At the rev-vdW-DF2 level, substitutional As at the Ti site 0.2 Å below the Si/Ti-terminated Ti₅Si₃(0001) surface (remark: a whole plane shifted sideways, so it may depend on the slab's size) shows an As height above the topmost atoms of the clean surface of -0.40 angstrom, an As offset from the lattice site of 0.35 angstrom, a r(As–nearest Ti) of 2.71 angstrom, a r(As–nearest Si) of 2.77 angstrom, a net Bader charge of As of -0.91 e and a maximum host-atom displacement of 0.45 angstrom.
According to HSE06 ΔSCF on r2SCAN geometries, an O atom (neighbours Ga at 1.88 Å (which has 5 O), Ga at 1.88 Å (4 O), Ga at 2.06 Å (5 O)) in amorphous In-Ga oxide (In:Ga = 1:5) (defect-free, quenched sample 5) (remark: not checked against measurements; a learned potential made the glass) has an O 1s core-level binding energy shift relative to the O average in the defect-free film of -0.25 eV.
At the PBEsol on HSE06 geometries level, a Pd substitutional on Al in AlN (aluminium nitride) (charge -1, spin 1, about Cs symmetry, nucleus: Al with 4 N at 1.84 to 1.90 Å, 3.17 Å from the atom with the most spin, mean of 2 alike) shows a ²⁷Al CQ of -4.61 MHz and a spin density integrated over the atom's Voronoi cell of 0.006 electrons.
At the HSE06 ΔSCF on r2SCAN+rVV10 geometries level, a C atom (bonded to O and Co; C-O 1.14 Å, C-Co 1.78 Å) of intact adsorbed Co(CO)3(NO) on hydroxylated (-111) surface of monoclinic HfO₂ with 2.3 terminal and 2.3 bridging OH groups per nm² (coverage = 0.76/nm2) (remark: its lab check passed, but had no case like this; a bond of the surface opens; less sure, as electrons probably drifted into a level that the hole pulls down) shows a C 1s core-level binding energy (CLBE, from the surface's pre-adsorption vacuum level, aligned to one measured peak) of 292.54 eV.
At the r2SCAN+rVV10 with HSE06 band edges level, a Cd substitutional on Mo in 2H-molybdenum(IV) telluride shows a zero-phonon line for hole capture in charge state -1 of 0.64 eV, a dFC (hole capture, initial charge state -1) of 0.11 eV, an average phonon energy ⟨ħω⟩ for hole trapping at a defect of charge -1 of 14 meV, a lower-bound estimate of the Huang–Rhys parameter S for hole trapping in charge state -1 of 8.3, a ΔEb (classical, nonradiative hole capture, q = -1) of 0.63 eV and an emission bandwidth at 300 K for hole capture by a center of charge -1 of 0.18 eV.
According to harmonic transition-state theory on optB88-vdW//rev-vdW-DF2, the reaction CH3CH(CH2)CH3* → CH3C(CH2)CH3* + H* on Al-terminated Al3Ta(110) precovered with 17.2 Al per nm² (1.4 nm² cell) (remark: the same calculation in rev-vdW-DF2 missed its lab check on clean surfaces' barriers; the surface itself rearranges) has a log10 kf(200 °C) in s⁻¹ of 2.7, a log10 kf(300 °C) in s⁻¹ of 4.6 and a log10 kf(400 °C) in s⁻¹ of 5.9.
According to rev-vdW-DF2, Rh(acac)(cod) adsorbed on Rh(211) precovered with 5.6 Al per nm² (1.78 nm² cell, acac: acetylacetonate, cod: 1,5-cyclooctadiene) (remark: it may split as it lands) has a d_max(C-O) within the adsorbate of 1.48 angstrom and a d_max(Rh-C) within the adsorbate of 2.17 angstrom.
According to ωB97M-V/SMD//B3LYP-D4, the third transition state in the aqueous cleavage of the Si-N bond of Si(NH2)2(OH)-NH2 (a cluster model of silicon nitride) by H3PO4 with H3O⁺ (3 further explicit waters, etchant at 1 mol/L, its parts already together, associative path; at this point: Si-O forms) has a Wiberg bond order between the central Si and the leaving N of 0.54, an intrinsic atomic orbital (IAO) charge on the Si center of 1.83 e, a q_IAO(leaving N) of -0.77 e and a Wiberg index for the partially formed Si-O bond of 0.05.
According to DFT-LDA, antipolar orthorhombic (Pbca) Hf0.5Zr0.5O2 with Al on 9.38% of the cation sites and V on 9.38% of the cation sites (stress-free, one quasi-random Hf13Zr13Al3V3O64 cell) (remark: not checked against measurements) has an energy above the polar orthorhombic phase (Pca2_1) of 26.6 meV per formula unit.
According to r2SCAN+rVV10//rev-vdW-DF2, the reaction SiH₂Cl₂* → SiH₂Cl* + Cl* on Ru/Si-terminated CsCl-type RuSi(110) precovered with 7.2 Cl per nm² (0.97 nm² surface supercell) (remark: the same calculation in rev-vdW-DF2 missed its lab check on clean surfaces' barriers; the saddle has no imaginary mode on a rigid slab; the surface itself rearranges; the layer rearranges into a higher form than its reference, and a lower one may exist; the saddle is mainly another motion than the bond's breaking) has a reverse activation energy relative to the separately adsorbed products of 0.75 eV, a transition-state energy referenced to the vapour-phase reactant of 0.28 eV and an ETS(covered) − ETS(clean), both relative to the gas phase of 1.15 eV.
At the r2SCAN molecular dynamics level, a recoiling Sb atom in AlSb (F-43m) (bonded to 4 Al, 144-atom cell at 0 K, kicked along [1 0.08 0.09], 55° from pointing at a bonded neighbour, on a line that passes 1.6 Å from the Al atom 4.9 Å ahead) shows a maximum PKA displacement at a recoil energy of 6.91 eV of 1.97 angstrom, a maximum PKA displacement at a recoil energy of 8.29 eV of 2.36 angstrom, a maximum PKA displacement at a recoil energy of 9.95 eV of 2.95 angstrom, a maximum PKA displacement at a recoil energy of 11.9 eV of 3.49 angstrom, a maximum PKA displacement at a recoil energy of 13.1 eV of 3.76 angstrom and a maximum PKA displacement at a recoil energy of 14.3 eV of 5.81 angstrom.
At the rev-vdW-DF2 on r2SCAN+rVV10 geometries level, one Ar atom on free-standing graphene with a four-atom hole (one C and its three neighbours) (in its physisorption well) shows a total magnetic moment of 0.00 Bohr magnetons.
At the RPBE level, monoclinic Ga₂O₃ (gallia) (No. 12) (β-gallia structure, lattice parameters b < c < a, monoclinic angle 104°, uniaxially strained normal to the (010) plane, laterally clamped) (remark: past the first instability in r2SCAN) shows a true tensile stress at 9% strain of 19.6 GPa, a true tensile stress at 12% strain of 23.3 GPa, a true tensile stress at 15% strain of 25.6 GPa, a true tensile stress at 18% strain of 26.5 GPa, a true tensile stress at 19.6% strain of 26.6 GPa and a true tensile stress at 21% strain of 26.4 GPa.
According to HSE06 on r2SCAN geometries, ZnSe (F-43m) with I on 3.12% of the Se sites (6.9×10²⁰ cm⁻³) (periodic array of neutral dopants, at the undoped r2SCAN lattice, no spin-orbit coupling) (remark: not checked against measurements) has a Fermi level relative to the conduction band minimum in the rigid-band model of the undoped host with the same number of electrons of 1.194 eV and a rigid-band density of states at the Fermi level of the undoped host at the same electron concentration of 1.7e+21 per eV per cm³.
According to r2SCAN on HSE06 geometries, Ni on Zn's site in wurtzite ZnO (P63mc) (charge 0, spin 1, about Cs symmetry, nucleus: O with 4 Zn at 1.97 to 1.98 Å, 3.18 Å from the atom with the most spin) has a ¹⁷O quadrupole coupling constant of -0.12 MHz and a spin density integrated over the atom's Voronoi cell of 0.002 electrons.
At the LC-ωPBE-D3(BJ)/SMD//B3LYP-D4 level, aqueous hydrolysis of the Si–O bond in the Ti silicate model cluster SiF₃-OTi(OH)₃ with the assistance of H₃PO₄ (3 additional explicit water molecules, 1 M etchant, associative mechanism) (remark: this method missed its lab check; includes the metal's uptake of water; the metal may hold too few waters; forms with a further bridge, which can be much lower, were left out) shows a G_rel of the 3rd intermediate (adduct, T = 25 °C, zero at isolated reactants) of 3.0 kJ/mol, a Gibbs free energy of TS4 (Si–O cleavage and H transfer) relative to the separated reactants at 25 °C of 32.7 kJ/mol and a Gibbs free energy change from the separated reactants to the product complex at 25 °C of 15.9 kJ/mol.
At the rev-vdW-DF2 level, subsurface S interstitial in W(110) (S areal density 1.8 nm⁻², energetically preferred site between 2.15 and 4.3 Å deep) (remark: metastable, as a structure with a displaced host atom lies over 1 eV lower) shows a S vibrational frequency (lowest of three modes, frozen lattice) of 301 1/cm, a S vibrational frequency (second highest of three modes, frozen lattice) of 385 1/cm and a frozen-host frequency of the hardest of the three vibrational modes of the sulfur atom of 680 1/cm.
According to HSEsol, a complex of a Si vacancy and an O vacancy in α-quartz silicon dioxide (No. 154) (lowest-energy configuration for each charge state) (remark: depends on the cell's size; not checked against measurements) has a defect relaxation volume for q = 0 of -35.2 Å³, a dE_f/dε for biaxial strain in the (001) plane, tension positive, q = 0 of -66 meV/%, a lowest slope of formation energy vs. tensile strain among defect orientations, uniaxial stress along [100], charge 0 of -111 meV/% and a strain derivative of the defect formation energy for uniaxial stress along [100] (tensile strain positive), charge state 0, maximum over defect orientations of 91 meV/%.
According to r2SCAN ΔSCF on r2SCAN+rVV10 geometries, a surface Ti atom (bonded to 5 N, and to Al of the adsorbate; 0.1 Å below the adsorbate-free surface's top heavy atom) beside the adsorbed product of the step AlMe3 → AlMe2* + Me* on bare TiN(100) (coverage 0.86 per nm²) (remark: its lab check passed, but had no case like this; the program warned about the relaxation's electronic state; the product may have lower forms) has a Ti 2p3/2 chemical shift referenced to the substrate's own Ti 2p3/2 line of -0.07 eV, a Ti 2p3/2 core-level shift excluding final-state screening, relative to the same line of the substrate of -0.20 eV and a relaxation contribution to the Ti 2p3/2 chemical shift with respect to the substrate peak of 0.13 eV.
At the r2SCAN-D4//ωB97X-D3(BJ) level, the gas-phase dissociative ionization e⁻ + Pt(OH)(acac) → Pt(acac) + OH⁺ + 2 e⁻ (acac: acetylacetonato) (remark: not checked against measurements) shows a thermochemical threshold at 0 K of 16.77 eV.
At the transition-state theory on r2SCAN+rVV10 with PBEsol's prefactor level, an isolated W adatom on one Ti layer pseudomorphic with Ta(110) (remark: not checked against measurements; the program warned about an electronic state; the added element's arrangement is assumed; the prefactor is assumed, and may be tenfold off) shows a single-path rate of place exchange between adatom and surface atom at 25 °C of 0.024 s⁻¹, a single-path rate of place exchange between adatom and surface atom at 100 °C of 17 s⁻¹, a single-path rate of place exchange between adatom and surface atom at 250 °C of 31000 s⁻¹ and a single-path rate of place exchange between adatom and surface atom at 400 °C of 2e+06 s⁻¹.
At the LAK on r2SCAN geometries level, a Zn atom (neighbours O at 1.95, 1.99, 2.04 and 2.07 Å; nearest metal Zn at 2.81 Å; 2.44 Å from the defect) at interstitial H (charge +1; as a hydroxyl; nearest metals Zn at 2.4 Å, Zn at 2.4 Å, Zn at 2.5 Å, Zn at 2.5 Å and In at 3.0 Å) in amorphous oxide of In and Zn in the atomic ratio 1:3 (remark: such values missed their lab check; a learned potential made the glass; includes a lasting rearrangement of the glass) shows a ⁶⁷Zn quadrupolar coupling constant C_Q of -17.3 MHz and an electric field gradient asymmetry parameter of 0.88.
According to RPBE//r2SCAN+rVV10, the reaction O-H* + La(iPrCp)3 → O-La(iPrCp)2* + iPrCpH (first ligand exchange) on hydroxylated hexagonal La2O3(0001), with 10.0 OH per nm² (1.20 nm² cell) (remark: not checked against measurements) has an adsorption energy before reaction (negative if bound) of 1.00 eV, a reaction energy ΔE, separated reactants → separated products of 0.15 eV, an energy of the separated products relative to the separated reactants, at the best site found of -0.06 eV, a reaction energy from separated reactants to adsorbed products, before desorption of 1.20 eV and a product desorption energy of -1.05 eV.
At the r2SCAN+rVV10 level, a shorted capacitor of tetragonal (P4mm) BaTiO3 (001) on SrO-ended SrRuO3(001) and under SrO-ended SrVO3(001) (17 cation planes thick, ending in TiO2, cubic perovskite SrRuO3 and cubic perovskite SrVO3 strained to fit the film, abrupt single-domain model, polarized away from the top interface) (remark: not checked against measurements; a band edge is near the Fermi level in r2SCAN+rVV10, so carriers may spill into the film) shows a normalized out-of-plane polarization P/P_bulk in the middle of the film of 87 %.
At the r2SCAN + transition-state theory with a kT/h prefactor level, an N vacancy near the interface of Si3N4 on the polar faces of Al0.25Ga0.75N (5.8 Å into the Al0.25Ga0.75N from interface 2, the N face, (000-1), of Al0.25Ga0.75N against Si3N4, total charge +2, reaction: H in the N vacancy → the vacancy + H on a nearby anion) (remark: one path at one site in one model; the products have a lower arrangement; not checked against measurements) shows a base-10 logarithm of the reverse rate constant (s⁻¹) including zero-point energy at 125 °C of 6.8 and a base-10 logarithm of the reverse rate constant (s⁻¹) including zero-point energy at 400 °C of 9.5.
According to r2SCAN+rVV10, one Ar atom in amorphous CaMgSi2O6 (at one cell's lowest site, centred 1.71 Å from the nearest atom of the undisturbed glass, closest contact Ar to O 2.68 Å, at rest) (remark: a learned potential made the glass; bonds of the glass change) has a maximum guest harmonic frequency in the frozen-host approximation of 230 1/cm, an ω_harm of the guest (2nd highest mode, fixed host) of 130 1/cm and a 3rd highest harmonic frequency of the guest (host atoms fixed) of 90 1/cm.
According to ωB97X-D3(BJ), the gas-phase reaction MoOCl4 + Si(OSiH3)3 → MoOCl3 + SiCl(OSiH3)3 (second reactant: a molecular model of an E′ centre, which is a threefold Si with an unpaired electron; surface modeled: silica) has a 298 K reaction entropy at 1 bar of 13.8 J/(mol K).
At the r2SCAN+rVV10 level, the band of the rock of CH3 bonded to O (4 modes per cell) at the reacting site after the step O-H* + SiPh(OMe)3 → O-SiPh(OMe)2* + MeOH on hydroxylated α-Al2O3(0001), with 15.3 bridging OH per nm² (1.4 nm² cell) (remark: such values missed their lab check in r2SCAN+rVV10; the product may have lower forms) shows a lower end of the band's harmonic frequency range of 1171 1/cm and a ν̃_harm of the band's highest-wavenumber component of 1208 1/cm.
According to r2SCAN on r2SCAN+rVV10 geometries, the reaction Si-Si + HBr → Si-Br + H-Si of one molecule with one Si-Si bond in hydrogenated amorphous silicon carbide (SiC:H) with 42% H (modelled as Si40C44H60) (at one 2.39 Å bond picked for a low transition state, for a low product and as typical, with the attacked Si bonded to 2 C and 2 Si, and the leaving Si to 1 H, 2 C and 1 Si at angles of 98°, 116° and 116° to the bond) (remark: barely checked against measurements; the glass is a bond-switching model; probably about 0.2 eV too low, to judge by coupled cluster on molecules) has an energy of the activated complex relative to the free gas and the bare glass of 1.61 eV and a reaction barrier measured from the molecule's most stable state beside the bond of 0.87 eV.
At the binary-encounter-Bethe (BEB) theory on Hartree-Fock orbitals with an ωB97M-V threshold level, gaseous CoMe(CO)3 (name: tricarbonyl(methyl)cobalt) (remark: not checked against measurements; its ionization threshold is unsure; a ground state's spin is unsure) shows a total electron-impact ionization cross section at 8 eV of 0.0334 Å², a total electron-impact ionization cross section at 10 eV of 0.224 Å², a total electron-impact ionization cross section at 12 eV of 0.620 Å², a total electron-impact ionization cross section at 15 eV of 1.43 Å² and a total electron-impact ionization cross section at 20 eV of 3.29 Å².
According to RPBE//rev-vdW-DF2, OCHCH₂CO* → OCCH₂CO* + H* on Ir(100) (remark: not checked against measurements) has a reaction energy at infinite separation of the adsorbed species of -0.50 eV.
According to RPBE//rev-vdW-DF2, Sc(MeCp) adsorbed on Sc/Si-terminated ScSi(010) (axes c < a < b) (remark: the same calculation in rev-vdW-DF2 missed its lab check) has a ΔEf (vs. Sc(s), CH₄(g), H₂(g)) of 6.57 eV.